Computed values

Q: What does r2SCAN+rVV10 give for Ba2FeMoSe6 (space group I4/m, No. 87) (under 6 GPa)?
A: The magnetic moment is 0.41 μB per atom.

Task: estimate the PBE result for Fe2CoNi (space group I4/mmm).
Answer: magnetic moment 1.83 μB per atom

Task: estimate the r²SCAN result for Fe3Co2Pt7 (space group P-4m2, No. 115).
Answer: magnetic moment 1.36 μB per atom

Q: What does PBE give for CsCl-type GdCu (under 4 GPa)?
A: The magnetic moment is 3.56 μB per atom.

Task: estimate the BLYP result for CrTiHfN3 (space group Imm2, No. 44) (-1% (001) biaxial strain).
Answer: magnetic moment 0.31 μB per atom

Task: estimate the PBEsol result for L12-ordered Fe3Pt.
Answer: magnetic moment 2.02 μB per atom
As measured, it has a saturation moment per atom of 2.2 μB (Cu3Au (L1_2) type, ordered, extrapolated to 0 K, magnetization).

Task: estimate the optB88-vdW result for MoAs2 (space group Pa-3, No. 205).
Answer: magnetic moment 0.66 μB per atom

Q: What does r²SCAN give for Pb2TiRuO6 (space group I4/m, No. 87) (+1.6% axial strain along [001] at fixed cross-section)?
A: The magnetic moment is 0.20 μB per atom.

Task: estimate the PBE result for TiCo2Al2 (space group I4/mmm, No. 139).
Answer: magnetic moment 0.51 μB per atom

Q: What does r²SCAN give for MnFe2Pd4Ni5 (space group Pmm2) (+2.4% biaxial strain in the (100) plane, other dimensions held)?
A: The magnetic moment is 1.27 μB per atom.

Task: estimate the PBE result for B2 FeRh (under biaxial strain of -4.5% in the (001) plane, other dimensions fixed).
Answer: magnetic moment 2.03 μB per atom
In the lab, unstrained FeRh (CsCl-type, Pm-3m) shows a saturation moment per atom of 1.85 μB (polycrystal, 52.0 at.% Rh; high-temperature ferromagnetic phase, extrapolated to 0 K, magnetization).

Q: What does PBE give for MnZnSn2O6 (space group R3)?
A: The magnetic moment is 0.50 μB per atom.

Q: What does vdW-DF-C09 give for Ni3Fe3Sn2 (space group P-6m2)?
A: The magnetic moment is 0.90 μB per atom.

Task: estimate the r²SCAN result for KVSiO4 (space group P6_3, No. 173).
Answer: magnetic moment 0.29 μB per atom

Q: What does WC give for AuRuC2O6 (space group R-3, No. 148)?
A: The magnetic moment is 0.08 μB per atom.

Q: What does r²SCAN give for Na2MnVO4 (space group C2/m)?
A: The magnetic moment is 0.75 μB per atom.